Calculated properties

Compound & Space group & Case & Method & Remark & Result \\
\hline
lanthanum scandium bismuth oxide (LaScBi2O6) & R3 & Si_{Bi} center (site 2 of 2), 1 in 6 & r2SCAN meta-GGA & doubtful: the cells may differ in a second way, such as a distortion that only some of them made, so their differences needn't come from the stated change & change in cell volume per atom -3.748 % \\
cesium mercury fluoride (Cs2HgF6) & Fm-3m & (110) facet, 6.4 Å film & r2SCAN meta-GGA & - & γ_surf 0.14 J m-2 \\
MoSi2 (molybdenum disilicide) & Pnma & (001) facet, 4.2 Å film & DFT-LDA & - & density of states within about 0.2 eV of the Fermi energy 0.475 states/eV per atom \\
Ti2SiSb3 & P-4m2 & Cd substituting for Sb (9-fold site), 1 in 12 & HSE06 hybrid DFT & doubtful: it includes the strain energy of another functional's geometry & substitution energy 1.26 eV \\
yttrium platinum germanide (YPt4Ge) & Pmma & (001) facet, 6.8 Å film & r2SCAN meta-GGA & doubtful & density of states within about 0.2 eV of the Fermi energy 0.422 states/eV per atom \\
Ba3ZrRu2O9 & P63/mmc & W substituting for Ru, 1 in 4 & BEEF-vdW & - & density of states within about 0.4 eV of the Fermi energy 0.361 states/eV per atom \\
strontium calcium germanide (SrCa3Ge2) & Pmc21 & (110) facet, 8.5 Å film & WC & doubtful: it includes the strain energy of another functional's geometry & γ_surf 0.89 J m-2 \\
TiCoGe & P31m & Mo substituting for Ge (next to 3 Co and 6 Ti), 1 in 9 & r2SCAN meta-GGA & - & density of states within about 0.4 eV of the Fermi energy 0.720 states/eV per atom; spin polarization P close to the Fermi level 0.55 % \\
CuH6N2Br & C2/c & As substituting for N, 1 in 12 & r2SCAN0 & - & computed max. energy gap near EF 4.437 eV; computed E_gap (HOMO-LUMO) 4.437 eV \\
K4Cu2AsSb & Amm2 & C_{As} center, 1 in 4 & r2SCAN meta-GGA & - & unit-cell parameter a 6.235 Å; lattice parameter b 10.20 Å; cell length c 7.461 Å; mean distance between the dopant and its 2 nearest neighbours 1.865 Å; change in cell volume per atom -1.797 % \\
delta-Al3Ni2 & - & Li_{Al} center (6-fold site), 1 in 18 & DFT (PBEsol) & - & density of states within about 0.4 eV of the Fermi energy 0.325 states/eV per atom \\
Y4As2PSb & Cmmm & - & r2SCAN meta-GGA & - & density of states within about 0.4 eV of the Fermi energy 0.107 states/eV per atom; enthalpy of mixing ΔH_mix from the Cmmm end members Y4As3Sb and Y4P3Sb -7.832 meV per atom \\